Calculated properties

[r2SCAN] Heusler Co2MnGa (Fm-3m), (110) surface, slab: large: adsorption energy E_ads of N at the r2SCAN level = -1.14 eV, adsorption energy E_ads of O at the r2SCAN level = -0.92 eV, E_ads(N) − E_ads(O) (r2SCAN) = -0.225 eV
[HSE06] CaGe3O4 (P-62c): computed Eg (direct) = 3.07 eV, computed band gap with SOC = 3.07 eV